formula, system, method, remark, E_TS relative to the gas-phase reactant [eV]
the reaction (CH3)3CNH2* → CH3C(CH2)(CH3)NH2* + H* on Ru(0001) precovered with 5.9 Cl per nm², 1.02 nm² cell, RPBE//rev-vdW-DF2, any barrier to entering the layer is left out, 1.30